Calculations on arsenic on a selenium site at a coherent twin boundary (CTB) on (111) in zinc selenide ZnSe (F-43m, no. 216) (rotation twin, q = -1) with r2SCAN (remark: not checked against measurements) yield a dopant segregation energy at the site closest to the fault plane, taken from the side of the polar fault with the lower dopant energy, negative values meaning segregation is favored of 0.019 eV and a dopant segregation energy at the most favorable site near the fault, taken from the side of the polar fault with the lower dopant energy, negative values meaning segregation is favored of 0.006 eV.